First-principles data

interstitial C in a bcc W Σ27 (1 4̄ 1)/(1̄1 4̄ 5) asymmetric GB with 35.4° misorientation (ML-potential energy ranking 3 of 77 (1 = lowest energy), solute loading 0.78 atoms per nm²) was studied in r2SCAN + Landauer transport (remark: this method missed its lab check on pure metals' clean boundaries; the solute changed the boundary's structure), where its solute contribution to the specific grain boundary resistance equals 0.074 fΩ m², its RA equals 1.53 fΩ m², its mean reflection coefficient for electrons arriving from the (1 4̄ 1) grain equals 57.2 %, its mean reflection coefficient for electrons arriving from the (1̄1 4̄ 5) grain equals 56.1 % and its Landauer G/A equals 0.3712 ×10¹⁵ S/m².

(110)-twinned MnP-type NiSi with Si replaced by Ni at the twin boundary (number of solute atoms per unit GB area = 2.94 nm⁻²) was studied in LAK + Landauer transport (remark: the same calculation in r2SCAN missed its lab check on pure metals' clean boundaries; may not be converged), where its solute contribution to the specific grain boundary resistance equals 0.42 fΩ m², its RA equals 1.60 fΩ m², its mean reflection coefficient for electrons equals 49.0 % and its Landauer G/A equals 0.3057 ×10¹⁵ S/m².

the nitrogen-containing Σ = 3 (111)[11̄0] symmetrical tilt (coherent twin) boundary in face-centred cubic Rh (interstitial segregant, 5.33 atoms/nm² of boundary) was studied in LAK + Landauer transport (remark: the same calculation in r2SCAN missed its lab check on pure metals' clean boundaries; the solute hardly binds there; the solute's site lies off the boundary plane; may not be converged), where its solute contribution to the specific grain boundary resistance equals 0.246 fΩ m², its RA equals 0.313 fΩ m², its mean reflection coefficient for electrons equals 41.1 % and its Landauer G/A equals 1.314 ×10¹⁵ S/m².

Within LAK + Landauer transport, interstitial C at the Σ11 (113)[1-10] symmetric tilt grain boundary in fluorite CoSi2 (number of solute atoms per unit GB area = 1.07 nm⁻²) (remark: the same calculation in r2SCAN missed its lab check on pure metals' clean boundaries; may not be converged) is found to have a solute contribution to the specific grain boundary resistance of 0.090 fΩ m², a RA of 2.16 fΩ m², a mean reflection coefficient for electrons of 63.1 % and a Landauer G/A of 0.2928 ×10¹⁵ S/m².

interstitial O at the asymmetric 86° grain boundary (8 -9 1 5)/(4 -3 -1 -15) in hcp Ru (site ranked 89 of 143 from the most stable by a learned potential, 0.97 solute atoms per nm²) was studied in LAK + Landauer transport (remark: the same calculation in r2SCAN missed its lab check on pure metals' clean boundaries; may depend on the cell's size), where its solute contribution to the specific grain boundary resistance equals 0.063 fΩ m², its RA equals 0.885 fΩ m², its mean reflection coefficient for electrons arriving from the (8 9̄ 1 5) grain equals 56.4 %, its mean reflection coefficient for electrons arriving from the (4 3̄ 1̄ 1̄5) grain equals 62.1 % and its Landauer G/A equals 0.6698 ×10¹⁵ S/m².

the interstitially C-doped Σ5 (210)[001] STGB in Al₃Sc (AuCu3 type) (number of solute atoms per unit GB area = 0.89 nm⁻²) was studied in r2SCAN + Landauer transport (remark: this method missed its lab check on pure metals' clean boundaries), where its solute contribution to the specific grain boundary resistance equals 0.27 fΩ m², its RA equals 1.81 fΩ m², its mean reflection coefficient for electrons equals 51.0 % and its Landauer G/A equals 0.2824 ×10¹⁵ S/m².

B at the Σ5 (310)[001] symmetric tilt grain boundary in bcc Mo (interstitial segregant, 1.27 atoms/nm² of boundary) was studied in LAK + Landauer transport (remark: the same calculation in r2SCAN missed its lab check on pure metals' clean boundaries; may not be converged), where its solute contribution to the specific grain boundary resistance equals 0.030 fΩ m², its RA equals 0.733 fΩ m², its mean reflection coefficient for electrons equals 46.4 % and its Landauer G/A equals 0.6334 ×10¹⁵ S/m².

Within PBEsol with spin–orbit coupling + Landauer transport, the fcc Ir Σ3(112)[11̄0] symmetric tilt GB with S solute (solute in place of Ir, solute density per area 2.76 nm⁻²) (remark: the same calculation in r2SCAN missed its lab check on pure metals' clean boundaries; may not be converged) is found to have a solute contribution to the specific grain boundary resistance of 0.117 fΩ m², a RA of 0.718 fΩ m², a mean reflection coefficient for electrons of 57.7 % and a Landauer G/A of 0.8037 ×10¹⁵ S/m².